First-principles data

| formula | case | functional | remark | impurity segregation energy at its preferred segregation site, relative to its preferred site in bulk molybdenum (negative if bound) [eV] |
|---|---|---|---|---|
| F solute at the bcc Mo Σ13 (431)[$\bar{1}$11] STGB | solute concentration per unit boundary area: 0.99 nm⁻² | GGA-PBEsol | the same calculation in r2SCAN missed its lab check | -2.28 |